When a surface Ti atom (bonded to 5 N, and to Cl of the adsorbate; 0.1 Å below the adsorbate-free surface's top heavy atom; one of 3 alike) beside reacted PCl3 (split into Cl2P (on Ti) and Cl (on Ti)) on bare (100) face of TiN (θ = 0.86 nm⁻²) is calculated with RPBE ΔSCF on r2SCAN+rVV10 geometries (remark: its lab check passed, but had no case like this; its calibration, in a metal, may not carry over; other products may be lower), the Ti 2p3/2 binding energy (referenced to the Fermi level, calibrated to one measured line) is 454.93 eV.
When a surface Ti atom (bonded to 5 O, and to S of the adsorbate; 0.7 Å below the adsorbate-free surface's top heavy atom) beside intact adsorbed EtSH on bare anatase TiO2(101) (coverage 0.86 per nm²) is calculated with r2SCAN ΔSCF on r2SCAN+rVV10 geometries (remark: its lab check passed, but had no case like this; its calibration, in a metal, may not carry over; less sure for a transition metal in a compound), the Ti 2p3/2 BE (vs. E_vac of the adsorbate-free surface, one-point calibration to experiment) is 463.28 eV.
We ran PBEsol ΔSCF on r2SCAN+rVV10 geometries on a surface Ti atom (bonded to 8 Si, and to F of the adsorbate; level with the adsorbate-free surface's top heavy atom) beside intact adsorbed octafluorocyclobutane on pristine C54 TiSi2(001) (θ = 0.64 nm⁻²) (remark: its lab check passed, but had no case like this; the thin slab distorts; the surface is metastable, as it has a lower form; its calibration, in a metal, may not carry over; at best metastable, as a reacted form is lower) and found that its Ti 2p3/2 binding energy (referenced to the Fermi level, calibrated to one measured line) is 453.82 eV.